| Formula | Space group | Theory | Bulk modulus [GPa] |
|---|---|---|---|
| dirhodium trisulfate | R-3, No. 148 | r²SCAN | 74 |
| CsSc4B6O2 | R-3m | r²SCAN+rVV10 | 154 |